At the DFT (r2SCAN) level, Sc3RhB2 in Pmmm, no. 47 shows a volume of 15 Å³/atom. At the r²SCAN+rVV10 level, V2P3 in Cmcm, no. 63 shows a density of 4.68 g/cm³, a cohesive energy of 4.80 eV/atom and a states at Fermi level of 0.292 per eV per atom. At the DFT (r2SCAN) level, the (001) surface of Ni13Pt2 in P-1 shows a work function of 4.6 eV. According to r²SCAN+rVV10, ScMn3P3 in Cm, no. 8 has a formation energy of -0.9 eV/atom. According to DFT (r2SCAN), Hf2Mo2C3 in C2/m has a formation energy of -0.6 eV/atom. At the DFT (r2SCAN) level, La2ReO5 in I4/m, no. 87 (spin polarisation off) shows a formation energy of -3.1 eV/atom. At the DFT (r2SCAN) level, ZnGa2HfS6 in C2/m, no. 12 shows a formation energy of -1.1 eV/atom. At the DFT (r2SCAN) level, Ba2Ti2Te5 in P-1, no. 2 (remark: the magnetic order is undecided) shows a largest atomic moment of 1.18 μB, a magnetisation of 0.07 T, a size of the spin polarisation at Fermi level of 80 % and a lead of parallel spins over the best other order of 0.0 meV per magnetic atom. At the DFT (r2SCAN) level, MnAuSi2 in Pmma, no. 51 shows a density of 6.99 g/cm³, an energy above competing phases of 82 meV/atom, a cohesive energy of 4.12 eV/atom and a states at Fermi level of 0.24 per eV per atom. According to DFT (r2SCAN), SrNbVO6 in P2_1/c, no. 14 has a density of 4.25 g/cm³, an energy above competing phases of 27 meV/atom and a cohesive energy of 6.28 eV/atom. According to DFT (r2SCAN), Ge2Sb in R-3m has a volume of 28 Å³/atom. According to DFT (r2SCAN), Er4Mn3Ni13B4 in Amm2 (remark: 4f moments left out) has a magnetic moment of 0.0 μB/atom.